Computed values

## HF cleavage of Si-C in SiF3-CH2OH(aq), a cluster model of a low-κ film as made or after plasma, extra explicit waters: 3, etchant: 1 M, mechanism: associative
ωB97M-V/SMD//B3LYP-D4 results
remark: this method missed its lab check
largest free energy barrier at 25 °C measured from the reactants or any preceding minimum: 127.2 kJ/mol
log₁₀(k_TST/s⁻¹) per bond (25 °C, [etchant] = 1 M): -9.5
decimal logarithm of the second-order Eyring rate coefficient per bond in dm³ mol⁻¹ s⁻¹ at 25 °C and infinite dilution: -8.5

## α-cristobalite SiO2(101) at a single-silanol coverage of 4.9 groups/nm², etch step (*O)3SiCl + HCl(g) + H2O(g) → (*O)2SiCl2 + *OH + H2O(g) (HCl breaking the Si-O back bond, with H2O as the proton's relay), 1.63 nm² surface cell
rev-vdW-DF2//r2SCAN+rVV10 results
remark: r2SCAN+rVV10 missed its lab check on barriers; a better way to the gas may need less; a higher saddle may lie on the way; a lower path may exist; a proton is already shared or passed in the adsorbed state
overall activation barrier including desorption (largest uphill energy difference from any state to a later one): 2.24 eV

## N(CH3)3* dissociation to CH3N(CH2)CH3* + H* on the RuAl(110) surface exposing both Al and Ru
optB88-vdW//rev-vdW-DF2 results
remark: the same calculation in rev-vdW-DF2 missed its lab check
Ea from the adsorbed reactant: 0.71 eV
transition-state energy relative to the gas-phase reactant: -0.45 eV

## RuAl(110)/FE-Hf0.5Zr0.5O2(001) (Pca2_1)/RuAl(110) junction at zero bias (short circuit), film 8 cation planes thick, ordered alloy, RuAl (CsCl type) coherently strained to the film, abrupt single-domain model, polarization relative to cubic fluorite, top interface with 1/2 F added per outermost cation, polarized away from the top interface
PBEsol on r2SCAN+rVV10 geometries results
remark: not checked against measurements
out-of-plane electric field E_film (negative if opposed to the polarization P): 0.9 MV/cm

## tungsten disilicide [I4/mmm, tetragonal], point defect Fe_Si
r2SCAN results
partial charge on iron from Bader analysis: 0.33 e
local magnetic moment on Fe: 3.10 μB
relaxation volume: 2.0 Å3
nearest Fe–Si separation: 2.53 Å
nearest Fe–W separation: 2.66 Å

## ferroelectric orthorhombic hafnia, (Vac_O–C_O) defect complex, charge +1, spin 1/2, on the O site with 4 Hf at a mean 2.18 Å and the O site with 4 Hf at a mean 2.18 Å, about C1 symmetry, nucleus: Hf with 6 O at 2.06 to 2.34 Å and 1 C at 2.44 Å, 2.44 Å from the atom with the most spin
HSE06 results
remark: this charge is never the stable one; the electron may be partly the host's own; the isotropic part lacks core polarization
¹⁷⁷Hf A-tensor eigenvalue of smallest magnitude: 25.9 MHz
intermediate-magnitude principal value of the ¹⁷⁷Hf hyperfine tensor: 26.6 MHz
principal component of A(¹⁷⁷Hf) with the largest absolute value: 48.6 MHz

## corundum (aluminum oxide), (Vac_Al–N_O) defect complex, charge -1, C1 symmetry, local vibrational mode: the only one, mainly a stretch of O-N
r2SCAN results
remark: may lie within the host's longitudinal optical band
KE(defect N)/KE(mode): 0.28
fraction of the mode's kinetic energy on a nearby O atom: 0.23
normalized kinetic energy distribution (KED) weight in the mode for a neighboring O atom 1.44 Å away from the defect's N: 0.21
normalized kinetic energy distribution (KED) weight in the mode for a neighboring Al atom 2.02 Å away from the defect's N: 0.03
inclination to the c axis of the motion of the nitrogen atom in the defect: 35 deg

## HCOOH adsorbed at Ru(0001) with 3.1 nm⁻² of pre-adsorbed Me-amd, 1.59 nm² cell, Me-amd: N,N'-dimethylacetamidinate
r2SCAN+rVV10//rev-vdW-DF2 results
remark: the same calculation in rev-vdW-DF2 missed its lab check on clean surfaces
adsorbate binding energy (negative = attractive): -0.58 eV

## a-InGaZnO4 terminated by OH at an areal density of 6.9 nm⁻², band of the antisymmetric Si-Cl stretch of Cl bonded to Si (3 modes per cell) at the reacting site after the step O-H* + Si2Cl6 → O-Si(SiCl3)Cl2* + HCl (SiCl3 = trichlorosilyl), cell area 1.2 nm²
rev-vdW-DF2 results
remark: not checked against measurements; one small patch, and a learned potential made the glass; the product may have lower forms
infrared band strength per cell for out-of-plane polarisation: 72 km/mol

## magnesia, (Vac_Mg–Al_Mg) defect complex, charge +1, spin 1, about C2v symmetry, nucleus: Mg with 6 O at 2.05 to 2.14 Å, 2.14 Å from the atom with the most spin, mean of 4 alike
DD-PBE0 on HSE06 geometries results
Voronoi spin population of the atom: -0.005 electrons

## Zn3 cluster on Co(0001), energetically preferred 3D or upright adsorption geometry
RPBE results
minimum intra-cluster Zn-Zn bond length: 2.57 Å
min. distance to a surface cobalt atom: 2.52 Å
Bader net charge on the supported cluster (positive = electron-deficient): 0.28 e
μ_spin(cluster), Hirshfeld: 0.0 μB
cluster/support interaction energy with the isolated cluster kept at its adsorbed geometry (positive for attraction): 1.53 eV

## ordered Hf0.5Zr0.5O2 [Pc, monoclinic], (Ta_Hf–Mg_Hf) defect complex, polar orthorhombic phase, Hf and Zr in alternate (001) planes, charge -2, spin 1/2, about C1 symmetry, nucleus: O with 1 Ta at 2.12 Å, 2 Zr at 2.15 to 2.23 Å and 1 Hf at 2.25 Å, 2.12 Å from the atom with the most spin
PBEsol on HSE06 geometries results
isotropic hyperfine parameter a for ¹⁷O: 1.46 MHz
¹⁷O dipolar hyperfine coupling T (A∥ = a_iso + 2T): -3.08 MHz
CQ(¹⁷O): 0.91 MHz
Voronoi spin population of the atom: 0.038 electrons

## wurtzite ZnO with Na replacing Zn at the 180° domain wall on (21-30), IDB* wall with one kink per 2.5 unit cells, moving by kink propagation, q = -1, wall area per defect 89 Å²
r2SCAN+rVV10 results
remark: not checked against measurements; uncorrected for its images' field, which can attract the wall
Eb to the domain wall (positive if attractive): 0.094 eV
abs(E_domain 1 − E_domain 2) of the defect: 0.000 eV

## amorphous multicomponent oxide with In, Ga and Zn cations in a mole ratio of 3:2:1, O atom (neighbours Ga at 1.82 Å (which has 4 O), In at 2.13 Å (6 O), In at 2.19 Å (6 O); 3.36 Å from the defect) at an O vacancy (charge +2; the missing O was bonded to 1 In and 2 Ga; nearest metals In at 2.3 Å, Ga at 2.3 Å, Ga at 2.4 Å, In at 2.9 Å and In at 3.4 Å), convolved with a 1 eV broadening function, energies calibrated on the observed peak of ZnO
r2SCAN with half a core hole results
remark: such values missed their lab check; a learned potential made the glass; includes a lasting rearrangement of the glass
position of the 5th of 5 absorption peaks at the O K edge: 544.0 eV

## molybdenum mononitride [Pnma, orthorhombic], point defect Be_N
PBEsol on r2SCAN geometries results
remark: not checked against measurements; the perfect host can distort, which makes this less sure
Be impurity formation energy, referenced to bulk Be and N2: 2.93 eV

## single Zn adatom at a close-packed step of W(110)
transition-state theory on RPBE with r2SCAN+rVV10's prefactor results
remark: the same calculation in r2SCAN+rVV10 missed its lab check on barriers
rate constant k(25 °C) per path for terrace hops: 3.6e+08 s⁻¹
rate constant k(100 °C) per path for terrace hops: 2.1e+09 s⁻¹
rate constant k(250 °C) per path for terrace hops: 1.5e+10 s⁻¹
rate constant k(400 °C) per path for terrace hops: 4.4e+10 s⁻¹

## O vacancy with 2 N in place of 2 O beside it near the interface of orthorhombic Hf0.5Zr0.5O2(100) on amorphous Al2O3, d_int = 0.0 Å (in a-Al2O3, from interface #1)
TASK results
remark: one site in one model; involves a charge at which two N have bonded as N2 or its anion; includes a wider rearrangement of the stack; the same calculation in HSE06 missed its lab check
defect charge transition energy (+4/+2) above the valence band edge of orthorhombic Hf0.5Zr0.5O2: 1.71 eV

## bare β-Si3N4(10-10), C atom (in C6H6N; bonded to N and 2 C) of reacted aniline (split into C6H6N (on Si) and H (on N)), coverage 0.76 per nm²
r2SCAN ΔSCF on r2SCAN+rVV10 geometries results
remark: its lab check passed, but had no case like this; other products may be lower; less sure, as electrons probably drifted into a level that the hole pulls down
C 1s binding energy (referenced to the vacuum level of the adsorbate-free surface, calibrated to one measured line): 292.31 eV

## monoclinic zirconium dioxide [P2_1/c, monoclinic], point defect Tc_Zr, spin magnetic moments of 2 and 3 μB in charge states +1 and 0, respectively
r2SCAN + one-dimensional multiphonon theory with HSE06 coupling results
remark: the host also self-traps holes; from an extrapolated curve; depends on where the coupling is taken; such values missed their lab check badly, and real capture can be far faster
σp (direct multiphonon, 300 K, q = 0): 9.1e-16 cm²

## rutile SnO2 [P42/mnm], Mn on Sn's site, neutral, 3 unpaired electrons, 1e20 defects/cm³, averaged over directions
r2SCAN + T-matrix and Boltzmann transport results
remark: this method missed its lab check; leaves out scattering by the defect's spin or reorientation
lattice thermal conductivity at 300 K with defect scattering from the mass difference only: 42.6 W/m-K
lattice thermal conductivity at 300 K with defect scattering from force-constant changes only: 43.2 W/m-K

## hydrogenated a-Si containing 10 atomic percent hydrogen (represented by H12Si108), reaction Si-H + HBr → Si-Br + H2 of one molecule with one Si-H bond, mean of representative bonds, n = 2
PBE0-D3(BJ) on r2SCAN+rVV10 geometries results
remark: barely checked against measurements; a learned potential made the glass; probably about 0.2 eV too low, to judge by coupled cluster on molecules; the molecule may have easier ways to react
ΔE‡ relative to the molecule's lowest minimum beside the bond: 0.13 eV

## c-indium(III) oxide, (Ga_In–C_O) defect complex, charge +4, C1 symmetry, local vibrational mode: the 2nd highest of 3 found about its light atoms
r2SCAN results
remark: the defect has a further local mode, which wasn't calculated
KE(defect C)/KE(mode): 0.58
kinetic energy distribution (KED) fraction for the more strongly contributing of 2 O atoms located 1.27 Å from the defect C: 0.27
fraction of the mode's kinetic energy on an O atom 1.27 Å from the defect's C (smaller fraction of 2 such atoms): 0.15
vibration angle of the defect's C atom from a ⟨100⟩ direction: 15 deg

## bare Cu(111), N atom (bonded to 2 C and Si) of intact adsorbed (di-sec-butylamino)silane, coverage 1.14 per nm²
r2SCAN ΔSCF on r2SCAN+rVV10 geometries results
remark: its lab check passed, but had no case like this
EB(N 1s) (EF = 0, calibrated to one experimental line): 398.13 eV

## a-InZnO (In:Zn = 1:3), O atom (bonded to 3 In; 2.67 Å from the defect) at an O vacancy with one H 2.4 Å away (charge -1; as H on metal; the missing O was bonded to 1 In and 3 Zn; the metals nearest to the vacant site are In at 1.7 Å, Zn at 1.8 Å, Zn at 2.0 Å, Zn at 2.3 Å and In at 3.3 Å)
LAK on r2SCAN geometries results
remark: such values missed their lab check; a learned potential made the glass; it may ionize in a larger cell; metals trap two of the electrons, and in HSE06 such forms are almost never as stable as charge +1
nuclear quadrupole coupling constant C_Q of ¹⁷O: 4.58 MHz

## a-InGaO (In:Ga = 1:5), O atom (bonded to 1 In and 2 Ga; 2.96 Å from the defect) at an O vacancy (charge +2; the missing O was bonded to 1 In and 2 Ga; nearest metals Ga at 1.7 Å, Ga at 2.3 Å, In at 2.5 Å, Ga at 3.0 Å and Ga at 3.2 Å)
HSE06 on r2SCAN geometries results
remark: such values missed their lab check; a learned potential made the glass
nuclear quadrupole coupling constant C_Q of ¹⁷O: 6.06 MHz

## single Ge adatom on Ge(100)-(2×1), with one H on each dimer atom
transition-state theory on PBEsol results
remark: the same calculation in r2SCAN+rVV10 missed its lab check on barriers; the prefactor is assumed, and may be tenfold off
k_hop per path along the easiest direction (T = 25 °C): 0.013 s⁻¹
k_hop per path along the easiest direction (T = 100 °C): 15 s⁻¹
k_hop per path along the easiest direction (T = 250 °C): 47000 s⁻¹
k_hop per path along the easiest direction (T = 400 °C): 4.4e+06 s⁻¹

## pristine Ir(111), C atom (bonded to 2 H, N and C) of intact adsorbed HNEtMe, θ = 0.98 nm⁻²
r2SCAN ΔSCF on r2SCAN+rVV10 geometries results
remark: its lab check passed, but had no case like this
EB(C 1s) (EF = 0, calibrated to one experimental line): 285.50 eV

## amorphous In-Ga-Zn oxide (In:Ga:Zn = 5:1:6), Zn atom (neighbours O at 1.94, 2.00 and 2.01 Å; H at 1.66 Å; nearest metal Zn at 2.95 Å; 1.66 Å from the defect) at interstitial H (charge -1; as H on metal; nearest metals Zn at 1.7 Å, Zn at 1.8 Å, Zn at 2.9 Å, Zn at 2.9 Å and In at 3.1 Å)
HSE06 ΔSCF on r2SCAN geometries results
remark: not checked against measurements; a learned potential made the glass; usually not the lowest form at this charge; without the cell's charged background, about 0.2 eV higher per unit of positive charge
ΔEB(Zn 2p) with respect to the pristine-film Zn average: -0.07 eV

## amorphous In-Zn oxide (In:Zn = 2:1), O atom (neighbours In at 2.11 Å (which has 5 O), In at 2.16 Å (5 O), In at 2.19 Å (6 O), In at 2.31 Å (6 O); 2.42 Å from the defect) at an O vacancy (charge 0; the missing O was bonded to 4 In; nearest metals In at 2.0 Å, In at 2.0 Å, In at 2.5 Å, In at 2.6 Å and In at 3.3 Å)
r2SCAN with half a core hole results
remark: such values missed their lab check; a learned potential made the glass; it may ionize in a larger cell; includes a lasting rearrangement of the glass
O K-edge absorption onset shift relative to the same atom without the defect: -0.35 eV
shift of the intensity-weighted mean energy of the O K-edge absorption vs. the same atom with the defect absent: -0.32 eV

## amorphous In-Ga oxide (In:Ga = 2:1), O atom (bonded to 1 In and 2 Ga; 2.59 Å from the defect) at interstitial H (charge -1; as H on metal; nearest metals Ga at 1.8 Å, In at 1.9 Å, Ga at 2.5 Å, Ga at 2.9 Å and Ga at 3.1 Å)
r2SCAN results
remark: such values missed their lab check; a learned potential made the glass; usually not the lowest form at this charge
nuclear quadrupole coupling constant C_Q of ¹⁷O: 6.45 MHz
asymmetry parameter η of the electric field gradient tensor: 0.06

## tantalum hemicarbide [P-3m1, trigonal], vacancy-mediated migration of vanadium, on the Ta sublattice, in a pair with one Ta vacancy
RPBE on r2SCAN geometries results
remark: not checked against measurements; activation energies built on it missed their lab check
migration energy in the (001) plane: 3.17 eV
upper bound on the barrier to 3D long-range migration, Em: 4.56 eV
E_saddle,max (solute hops) − E_min (solute–vacancy pair): 2.96 eV

## Zn-substituted BeO in the zinc blende structure, with a Zn cation site fraction of 25%, stress-free, Be36Zn12O48 SQS supercell, one configuration
PBEsol results
remark: not checked against measurements
a lattice parameter: 3.987 Å